Calculations on WMoS4 (space group P-6m2) (+1% biaxial strain in the (0001) plane) with GFN1-xTB (tight binding) (remark: doubtful: it relaxed to a cell whose proportions differ from the given one's by over 8%) yield an E_strained − E_unstrained of 2.252 meV/atom and an average in-plane stress (tensile positive) of 2.059 GPa.

Calculations on Ca2H2ClBr (space group P4mm) (-3% biaxial strain in the (001) plane, other dimensions held) with PBE+D3(BJ) yield an E_strained − E_unstrained of 13.03 meV/atom and an average in-plane stress (tensile positive) of -4.083 GPa.

With GFN1-xTB (tight binding), we obtain for ordered In0.5Ga0.25Al0.25N (space group Cm, No. 8) (+1.5% uniaxial strain parallel to [100]) an E_strained − E_unstrained of 0.904 meV/atom and a σ (uniaxial, tension positive) of 1.483 GPa.

With SevenNet-l3i5+D3(BJ) (machine-learned potential), we obtain for ordered In0.5Ga0.5S (space group P-6m2, No. 187) (-1.5% uniaxial strain parallel to [0001]) an E_strained − E_unstrained of 0.827 meV/atom and a σ (uniaxial, tension positive) of -0.757 GPa.

With MACE-MPA-0 (machine-learned potential), we obtain for NaLiMn2S4 (space group Pm) (-4.5% biaxial strain in the (001) plane, other dimensions held) an E_strained − E_unstrained of 19.89 meV/atom and an average in-plane stress (tensile positive) of -2.555 GPa.

With MACE-MPA-0 (machine-learned potential), we obtain for Fe7Co (space group Im-3m) (-3% uniaxial strain along [110]) an E_strained − E_unstrained of 8.948 meV/atom and a σ (uniaxial, tension positive) of -7.808 GPa.

With SevenNet-0 (machine-learned potential), we obtain for SrCaVO4 (space group I4mm, No. 107) (-1.6% uniaxial strain parallel to [001]) an E_strained − E_unstrained of 0.969 meV/atom and a σ (uniaxial, tension positive) of -1.112 GPa.

With EAM (force field), we obtain for Fe6PtCo (space group P4/mmm, No. 123) ((110) biaxial strain, ε = -1.5%) an E_strained − E_unstrained of 3.342 meV/atom and an average in-plane stress (tensile positive) of -3.052 GPa.

With SevenNet-l3i5 (machine-learned potential), we obtain for rock-salt ScN (space group Fm-3m) (-1% biaxial strain in the (001) plane) an E_strained − E_unstrained of 3.130 meV/atom and an average in-plane stress (tensile positive) of -4.491 GPa.

Calculations on HgSiNP (space group P3m1, No. 156) (+1.5% uniaxial strain parallel to [11-20]) with DFT (PBE) yield an E_strained − E_unstrained of 1.345 meV/atom and a σ (uniaxial, tension positive) of 1.675 GPa.

With EAM (force field), we obtain for alpha-Ti (space group P63/mmc) (+1.5% uniaxial strain along [0001]) an E_strained − E_unstrained of 1.633 meV/atom and a σ (uniaxial, tension positive) of 1.913 GPa.

With DFT (PBEsol), we obtain for marcasite-type RuSb2 (space group Pnnm) (-1.5% biaxial strain in the (100) plane) an E_strained − E_unstrained of 7.264 meV/atom and an average in-plane stress (tensile positive) of -3.733 GPa.

With PET-MAD-S 1.6 (machine-learned potential), we obtain for ordered W3Ga0.5Al0.5 (space group Pm-3, No. 200) (+1.2% uniaxial strain parallel to [110]) an E_strained − E_unstrained of 1.966 meV/atom and a σ (uniaxial, tension positive) of 3.405 GPa.

With GFN1-xTB (tight binding), we obtain for MoSSe (space group P-6m2, No. 187) (-0.5% uniaxial strain parallel to [11-20]) an E_strained − E_unstrained of 0.192 meV/atom and a σ (uniaxial, tension positive) of -0.642 GPa.

With CHGNet 0.3.0 (machine-learned potential), we obtain for TiMoCN (space group P3m1) (-1% uniaxial strain along [1-100]) an E_strained − E_unstrained of 0.609 meV/atom and a σ (uniaxial, tension positive) of -1.908 GPa.

Calculations on hcp Al (space group P63/mmc) (+3% shear strain between [1-100] and [11-20]) with EAM (force field) yield an E_strained − E_unstrained of 1.459 meV/atom and a shear stress σs of 0.927 GPa.

With PET-OMat-S (machine-learned potential), we obtain for ordered In0.8Al0.2P (space group Imm2, No. 44) ((100) biaxial strain, ε = -1.6%) an E_strained − E_unstrained of 5.273 meV/atom and an average in-plane stress (tensile positive) of -2.117 GPa.

With PET-OMAD-S (machine-learned potential), we obtain for ordered PbSe0.5Te0.5 (space group P4/mmm, No. 123) (-0.75% uniaxial strain parallel to [110]) an E_strained − E_unstrained of 0.686 meV/atom and a σ (uniaxial, tension positive) of -0.954 GPa.

With DFT (LDA), we obtain for silver(I) sulfide (Ag2S) (space group Cmcm, No. 63) ((001) biaxial strain, ε = -1.5%) an E_strained − E_unstrained of 3.075 meV/atom and an average in-plane stress (tensile positive) of -1.859 GPa.

With SevenNet-0 (machine-learned potential), we obtain for copper iron diselenide (CuFeSe2) (space group P-42m, No. 111) ((001) biaxial strain, ε = -3%) an E_strained − E_unstrained of 3.990 meV/atom and an average in-plane stress (tensile positive) of -1.042 GPa.

With MACE-MPA-0+D3(BJ) (machine-learned potential), we obtain for niobium oxydiiodide (NbOI2) (space group C2, No. 5) (-2% uniaxial strain parallel to [001]) an E_strained − E_unstrained of 2.439 meV/atom and a σ (uniaxial, tension positive) of -1.423 GPa.

Calculations on WMo3O12 (space group Pm) (+1.2% biaxial strain in the (001) plane) with r2SCAN+rVV10 yield an E_strained − E_unstrained of 2.778 meV/atom and an average in-plane stress (tensile positive) of 2.938 GPa.

Calculations on Y3CdAlS7 (space group P63) (+0.75% biaxial strain in the (0001) plane) with DFT (PBEsol) yield an E_strained − E_unstrained of 0.575 meV/atom and an average in-plane stress (tensile positive) of 0.686 GPa.

Calculations on CdS (space group P63mc) (+1.5% uniaxial strain along [0001]) with Stillinger-Weber (force field) yield an E_strained − E_unstrained of 1.917 meV/atom and a σ (uniaxial, tension positive) of 1.652 GPa.